Calculated properties

formula, space group, case, method, result
monoclinic MnPtSi2, "P2_1, #4", nonmagnetic calculation, r²SCAN, theoretical energy gap 0.00 eV
monoclinic FeCo2Rh, "C2/m, #12", -, PBEsol, theoretical density 9.883 g/cm^3; mean distance to the closest neighbouring atom 2.515 Å; a 8.408 Å; b-axis length 2.571 Å; length of lattice vector c 4.375 Å; lattice angle β of the conventional cell 100.6 °
orthorhombic Hf3Ta5N8, "Amm2, #38", -, PBEsol, average volume per atom 10.8 Å^3/atom
rhombohedral Hf5W2, "R-3m, #166", -, HSE06, theoretical energy gap 0.00 eV
orthorhombic Cu8GaGe2, "Immm, #71", -, PBEsol, bulk modulus B 135 GPa
tetragonal MgPb2ZnS4, "I-4, #82", -, PBEsol, formation energy -0.66 eV atom⁻¹
AlInSi2O6, P312, -, mBJ, average electron effective mass 0.55 mₑ
rhombohedral VSb2S6, "R3, #146", -, PBEsol+SOC, theoretical energy gap 0.00 eV